Compound; Space group; System; Method; Remark; Result
wurtzite AlN; P63mc; Ru on Al's site, charge -1, spin 1, about C3v symmetry, nucleus: Al with 4 N at 1.85 to 1.92 Å, 2.92 Å from the atom with the most spin, mean of 3 alike; DD-PBE0 on HSE06 geometries; "the ground state is unsure; the sign means little, as η is near 1"; ²⁷Al CQ -2.26 MHz
alpha-Al2O3; R-3c; Ca on Al's site next to Hf on Al's site, charge +1, spin 1/2, about C1 symmetry, nucleus: Al with 6 O at 1.79 to 2.18 Å, 2.18 Å from the atom with the most spin; HSE06; -; "²⁷Al CQ -6.82 MHz; asymmetry of the EFG tensor 0.82; spin-up minus spin-down electron count in the atom's Voronoi cell -0.007 electrons; spin-up minus spin-down s occupation in the atom's PAW sphere -0.003 electrons; p-projected spin magnetization within the atom's PAW sphere -0.004 electrons; d-orbital spin population in the atom's PAW sphere -0.001 electrons"